{"compound": "ScTi2B6 (scandium titanium boride)", "space_group": "#191", "system": "using the ScV2B6 cell parameters", "method": "r²SCAN", "elastic stiffness c33 [GPa]": 542.2, "elastic stiffness c44 [GPa]": 301.1, "Poisson's ratio (Voigt–Reuss–Hill average)": 0.132, "longitudinal sound speed in the polycrystalline material [km/s]": 12.41, "transverse sound velocity vt of the polycrystalline aggregate [km/s]": 8.082, "θD from elastic constants [K]": 1297}
{"compound": "InGa2AlP4 (indium gallium aluminum phosphide)", "space_group": "#111", "method": "HSE", "elastic stiffness c33 [GPa]": 130.7, "elastic stiffness c44 [GPa]": 62.51, "Poisson's ratio (Voigt–Reuss–Hill average)": 0.254, "empirical Vickers hardness estimate [GPa]": 7.386, "longitudinal sound speed in the polycrystalline material [km/s]": 6.173, "transverse sound velocity vt of the polycrystalline aggregate [km/s]": 3.545}
{"compound": "V7Ni intermetallic", "space_group": "#139", "method": "GGA-PBEsol", "elastic stiffness c33 [GPa]": 312.0, "elastic stiffness c44 [GPa]": 56.35, "Poisson's ratio (Voigt–Reuss–Hill average)": 0.351, "longitudinal sound speed in the polycrystalline material [km/s]": 6.565, "transverse sound velocity vt of the polycrystalline aggregate [km/s]": 3.148, "θD from elastic constants [K]": 453.4}
{"compound": "Nb2RuCu3", "space_group": "P63/mmc", "method": "GGA-PBEsol", "elastic stiffness c33 [GPa]": 328.5, "elastic stiffness c44 [GPa]": 71.00, "Poisson's ratio (Voigt–Reuss–Hill average)": 0.358, "longitudinal sound speed in the polycrystalline material [km/s]": 5.544, "transverse sound velocity vt of the polycrystalline aggregate [km/s]": 2.605, "θD from elastic constants [K]": 364.2}
{"compound": "KAgPtF6 (potassium silver platinum fluoride)", "space_group": "#149", "method": "GGA-PBEsol", "elastic stiffness c33 [GPa]": 18.50, "elastic stiffness c44 [GPa]": 10.33, "Poisson's ratio (Voigt–Reuss–Hill average)": 0.344, "longitudinal sound speed in the polycrystalline material [km/s]": 2.707, "transverse sound velocity vt of the polycrystalline aggregate [km/s]": 1.320, "θD from elastic constants [K]": 169.6}
{"compound": "BaSrSbI", "space_group": "#160", "method": "HSE", "elastic stiffness c33 [GPa]": 29.35, "elastic stiffness c44 [GPa]": 11.90, "Poisson's ratio (Voigt–Reuss–Hill average)": 0.262, "longitudinal sound speed in the polycrystalline material [km/s]": 2.891, "transverse sound velocity vt of the polycrystalline aggregate [km/s]": 1.641, "θD from elastic constants [K]": 154.6}
{"compound": "NaCdI3 (sodium cadmium iodide)", "space_group": "#148", "method": "r²SCAN", "elastic stiffness c33 [GPa]": 28.40, "elastic stiffness c44 [GPa]": 7.27, "Poisson's ratio (Voigt–Reuss–Hill average)": 0.336, "longitudinal sound speed in the polycrystalline material [km/s]": 2.496, "transverse sound velocity vt of the polycrystalline aggregate [km/s]": 1.240, "θD from elastic constants [K]": 124.5}
{"compound": "Ru2CoNiAl4 intermetallic", "space_group": "#99", "method": "r²SCAN", "elastic stiffness c33 [GPa]": 350.7, "elastic stiffness c44 [GPa]": 128.9, "Poisson's ratio (Voigt–Reuss–Hill average)": 0.254, "longitudinal sound speed in the polycrystalline material [km/s]": 7.077, "transverse sound velocity vt of the polycrystalline aggregate [km/s]": 4.067, "θD from elastic constants [K]": 580.1}